DFT results

compound & system & functional & remark & result \\
\hline
AlSe/HfSe₂ bilayer with AlSe in the GaSe structure on top, parallel, AbC BccB stacking & site letters run upward, cations lowercase and anions uppercase, layers constrained to equal in-plane lattice constants & rev-vdW-DF2 & not checked against measurements; sensitive to the choice of valence shells & energy relative to AbC AbbA stacking 17.07 meV per unit cell; van der Waals gap (distance between facing atomic planes) 3.235 Å \\
parallel bilayer of GaSe-type AlSe on ZrS2 midway between AbC AbbA and AbC BccB stacking & site letters run upward, cations lowercase and anions uppercase, layers constrained to equal in-plane lattice constants & r2SCAN+rVV10 & not checked against measurements & energy relative to AbC AbbA stacking 18.00 meV per unit cell; van der Waals gap (distance between facing atomic planes) 3.290 Å; change in electrostatic potential from the bottom vacuum to the top vacuum 93.0 mV \\
bilayer of GaSe-type GaInS2 (S-In-Ga-S from the bottom) on HfSe2 midway between AbC AbbA and AbC BccB stacking & site letters run upward, cations lowercase and anions uppercase, layers constrained to equal in-plane lattice constants & optB86b-vdW & not checked against measurements; sensitive to the choice of valence shells & energy relative to AbC AbbA stacking 22.08 meV per unit cell; van der Waals gap (distance between facing atomic planes) 3.151 Å \\
parallel bilayer of GaSe-type AlSe on SnS2 with its upper layer shifted 5/12 of the cell's long diagonal from AbC CaaC stacking & sites lettered bottom to top, anions in capitals, strained to a common lattice, AbC AbbA at 1/3 & r2SCAN+rVV10 & not checked against measurements & energy relative to AbC AbbA stacking 8.04 meV per unit cell; van der Waals gap (distance between facing atomic planes) 3.269 Å; change in electrostatic potential from the bottom vacuum to the top vacuum 81.7 mV \\